DFT results

InAlSb2 (P3m1, trigonal) was studied in WC, where its calculated electronic band gap equals 0.28 eV. Ag3BiS4 (C2/m, monoclinic) (same cell size and shape as Ag3BiSe4) was studied in PBEsol, where its calculated electronic band gap equals 0.00 eV. Within BEEF-vdW, Li6Ag2B (Fm-3m, cubic) is found to have an average DOS within approximately ±0.2 eV of the Fermi level of 0.422 states/eV per atom. calcium titanate-type MgAl2O4 (ε_[100] = +0.75%, uniaxial) was studied in PBEsol, where its total (electronic + ionic) dielectric constant equals 15.4. When unstrained MgAl2O4 (spinel, Fd-3m) is measured, the static permittivity is 8.4. CsK2I3 (P-3m1, trigonal) was studied in N12, where its θ_D^el equals 111.9 K. RuSb2 (Pnnm, orthorhombic) (same cell size and shape as FeSb2) was studied in r2SCAN, where its mean nearest-neighbor separation equals 2.556 Å and its ⟨d⟩ from the Ru site to its 6 NNs equals 2.584 Å. Within HSE06, YPdCd4 (F-43m, cubic) is found to have a minimum optical phonon frequency ω_min at the Γ point (imaginary modes negative) of -37.88 cm^-1. Within HSEsol+SOC, LaY4Au (P4/mmm, tetragonal) is found to have an average DOS within approximately ±0.2 eV of the Fermi level of 1.111 states/eV per atom. Within PBEsol, PtPbF6 (R-3, rhombohedral) (same cell size and shape as PdPbF6) is found to have a calculated electronic band gap of 2.09 eV. In2Ga2Al3N7 (R3m, rhombohedral) was studied in r2SCAN+rVV10 (remark: doubtful: it includes the strain energy of another functional's geometry), where its enthalpy of formation equals -0.86 eV per atom. CrAlS3 (Cmc2_1, orthorhombic) was studied in rVV10, where its B_0 equals 47 GPa. ZrP2O6F2 (P-3m1, trigonal) was studied in rVV10 (remark: doubtful), where its directional harmonic mean hole mass ⟨1/m_h*⟩⁻¹ equals 2.232 m_0.